{"compound": "bare monoclinic ZrO2(-111)", "system": "N atom (in C6H18HfN3; bonded to 2 C and Hf) of the adsorbed product of the step Hf(NMe2)4 → Hf(NMe2)3* + NMe2*, coverage 0.75 per nm²", "method": "r²SCAN ΔSCF on r²SCAN+rVV10 geometries", "remark": "its lab check passed, but had no case like this; the product may have lower forms", "N 1s binding energy (referenced to the vacuum level of the adsorbate-free surface, calibrated to one measured line) [eV]": 402.76}
{"compound": "the hcp Ru(0001) / 15.8 O atoms per nm² / hcp Ru(0001) junction", "system": "listed from the bottom up, close-packed rows parallel", "method": "LAK + Landauer transport", "remark": "the same calculation in r2SCAN missed its lab check on sharp joins of pure metals; an idealized interface", "resistance–area product (RA) [fΩ m²]": 0.835, "1 − T̄ (T̄ = mean electron transmission probability) [%]": 58.8, "Landauer–Büttiker conductance per unit area [×10¹⁵ S/m²]": 0.7040}